Crystal & Symmetry & System & Method & Result \\
\hline
Li₂TiZn₃ & P4/mmm & - & isotropic Eliashberg theory in PBEsol & superconducting Tc within the isotropic approximation to Eliashberg theory 0.5 K \\
NaSrLaBr6 & P3 & temperature: 300 & Boltzmann equation in r²SCAN & average lattice thermal conductivity at room temperature (r2SCAN) 0.84 W/m·K; smallest principal value of the lattice thermal conductivity tensor at room temperature from the Boltzmann transport equation with r²SCAN 0.72 W/m·K; max-to-min anisotropy ratio of the phonon thermal conductivity at room temperature from r²SCAN BTE calculations 1.49; average phonon linewidth-to-frequency ratio at room temperature from the Boltzmann transport equation with r2SCAN 5.2 %; fractional contribution of intermode tunnelling to κph at room temperature from the phonon Boltzmann equation in r2SCAN 31 % \\
BiF₆NaSr & P3 & - & r2SCAN meta-GGA & density 5.83 g/cm3; energy above the convex hull of competing phases -10 meV atom⁻¹; cohesive energy of the solid 4.42 eV atom⁻¹ \\
RhPS & P213 & - & a calculation of effective masses (r²SCAN on HSE06's structure, without spin-orbit coupling) & lowest hole effective mass in any crystal direction 0.45 m₀; mh* along the heaviest direction 0.45 m₀; energy separation between the highest and second-highest valence bands at the VBM k-point 0.29 eV; minimum interband spacing to the next-higher band over near-edge electron states 0.14 eV; minimum VB1–VB2 splitting over states near the VBM 0.00 eV; energy separation between the CBM and the opposite-spin conduction band edge 0.00 eV \\
BaHf₄S₈ & R3m & - & r2SCAN meta-GGA & E_f -1.93 eV atom⁻¹ \\
ClOSc & R3̄m & temperature: 600, doping: 21 & r2SCAN meta-GGA & electron transport effective mass at 600 K and a carrier density of 10²¹ cm⁻³ 1.73 m₀; Nv*K* at 600 K for an electron density of 10²¹ cm⁻³ 1.4; peak thermoelectric power factor (PF) for electrons along the most favorable axis at 600 K with a constant relaxation time of 10 fs 37.5 μW/(cm K²); inertial (conductivity) effective mass at 10²¹ holes/cm³ and 600 K 3.34 m₀; p-type Fermi surface complexity factor Nv*K* (10²¹ cm⁻³, 600 K) 0.8; maximum p-type power factor along the best axis at 600 K (τ = 10 fs) 30.1 μW/(cm K²) \\
B₄RhY & Cmmm & temperature: 1200 & PET-MAD, by classical dynamics at 300 K & linear CTE at room temperature (MD, universal potential) 8.7 ppm/°C \\
Br₅ClGe & P1 & - & r²SCAN+rVV10 & E_f -0.48 eV atom⁻¹ \\
B₂CaMgO₆Rb₂ & P3̄m1 & - & r²SCAN, on the structure from HSE06 & electronic contribution to the dielectric constant (r2SCAN) 2.88 \\
FHgO₂Se & P1̄ & - & r²SCAN+rVV10 & atomic volume 17.3 Å3/atom \\
GaHfOs₂ & Fm3̄m & - & DFT-LDA & TDDFT absorption depth at 30.4 nm 12.6 nm; TDDFT absorption depth at 58.4 nm 7.7 nm; reflectivity at 30.4 nm (TDDFT) 1.66 %; reflectivity at 58.4 nm (TDDFT) 22.9 % \\
S₄SbTl₂Y & P2/m & - & DFT (PBE) & magnetic moment per atom 0.00 μB/atom \\
BaAg2SiS4 & I-42m & - & at 0 K, r²SCAN+rVV10 & largest clamped electro-optic coefficient 2.22 pm/V; maximum clamped electro-optic figure of merit n³r 30.8 pm/V; largest clamped electro-optic figure of merit n³r/ε with ε along the field 3.11 pm/V \\
F₄La₂Te & R3̄m & - & HSE06 hybrid DFT & calculated band-gap energy 3.22 eV \\
HfNiSb & Pnma & - & r2SCAN meta-GGA & total DOS at the Fermi energy 0.477 per eV per atom \\
tellurite (O₂Te) & - & - & r²SCAN+rVV10 & lowest zone-center optical phonon frequency 29 cm⁻¹; ω_max(Γ) with LO–TO splitting 773 cm⁻¹; smallest principal static dielectric constant 8.18 \\
CaO₅SiSn & C2/c & - & a calculation of effective masses (r²SCAN on HSE06's structure, without spin-orbit coupling) & lowest hole effective mass in any crystal direction 1.33 m₀; mh* along the heaviest direction 24.85 m₀; energy separation between the highest and second-highest valence bands at the VBM k-point 0.46 eV; minimum interband spacing to the next-higher band over near-edge electron states 2.60 eV; minimum VB1–VB2 splitting over states near the VBM 0.29 eV \\
HfSiTe & P4/nmm & - & phonons alone in r²SCAN, at 300 K & r2SCAN electron mean free path at room temperature 17.5 nm \\
BaCuScTe3 & Cmcm & - & HSE06 hybrid DFT & calculated band-gap energy 0.92 eV \\
AlGa₃Mg₂N₄ & P3m1 & - & HSE06 hybrid DFT & magnetic moment per atom 0.00 μB/atom \\
GaMg₄Sr & Cmcm & - & r2SCAN meta-GGA & e-ph-limited resistivity at room temperature, minimised over current direction 12.30 uOhm cm; ρ_max/ρ_min over crystal directions 7.21; Ziman resistivity ρe-ph at T = 77 K (r²SCAN) 3.15 uOhm cm; phonon-limited (1/ρ)(dρ/dT) at room temperature from r2SCAN 0.36 % per K; Drude mean free time of electrons at room temperature from the r2SCAN functional 20.0 fs; plasma energy ħω_p (r2SCAN) 3.63 eV \\
CsGaTe₂ & C2/c & - & r²SCAN+rVV10 & pressure derivative of the average refractive index (dn/dP) 113.40 10⁻³ per GPa; max. stress optical coefficient (SOC) 80.3 per TPa; maximum M2 (longitudinal acoustic mode) 552.6 10⁻¹⁵ s³/kg; highest value of the Brillouin figure n⁷p²/(ρv) 3005.5 10⁻⁹ m² s/kg \\
BaS₂Sn & P2₁/c & - & r²SCAN+rVV10 & mh* along the heaviest direction 3.37 m₀; energy separation between the highest and second-highest valence bands at the VBM k-point 0.17 eV; minimum interband spacing to the next-higher band over near-edge electron states 0.00 eV; minimum VB1–VB2 splitting over states near the VBM 0.00 eV; energy separation between the CBM and the opposite-spin conduction band edge 0.00 eV; depth of the highest opposite-spin valence state below the valence band maximum 0.00 eV \\
Ge3As2Te6 & R-3m & - & optB86b-vdW & magnetic moment per atom 0.00 μB/atom \\
Cu₄KP₂ & Cmmm & - & r²SCAN+rVV10 & magnetic moment per atom 0.00 μB/atom \\
P₂S₄Zn & Cc & - & r2SCAN meta-GGA & magnetic moment per atom 0.00 μB/atom \\
Ge₅Sb₂Se₈ & Cm & - & r²SCAN+rVV10 & E_f -0.21 eV atom⁻¹ \\
MoN₂V & P6₃/mmc & - & r2SCAN meta-GGA & density 7.63 g/cm3; energy above the convex hull of competing phases 39 meV atom⁻¹; cohesive energy of the solid 5.88 eV atom⁻¹; total DOS at the Fermi energy 0.36 per eV per atom \\
MgO₄Sc₂ & Pnma & - & r2SCAN meta-GGA & magnetic moment per atom 0.00 μB/atom \\
SrPbBrCl3 & Pmn21 & wavelength: 1550 & at 1550 nm, r²SCAN carried to HSE06's gap by Miller's rule & highest phase-matchable effective SHG coefficient at 1550 nm 4.66 pm/V; squared phase-matched non-linear coefficient over refractive index cubed at 1550 nm 2.76 pm²/V²; orientationally averaged second-order non-linear coefficient d for a 1550 nm pump 3.32 pm/V; co-polarized second-harmonic d coefficient at 1550 nm along the optimal direction 4.84 pm/V \\
Al₂BaPt₂ & I4/mmm & - & r²SCAN, from the optical spectrum & plasma frequency ωp of the free electrons 5.06 eV \\
FrO₁₂Te₂V₃ & P6₃ & - & r2SCAN meta-GGA & optical permittivity ε_opt 4.58; lowest zone-center optical phonon frequency 44 cm⁻¹; ω_max(Γ) with LO–TO splitting 963 cm⁻¹; average frequency of the IR-active modes 149 cm⁻¹ \\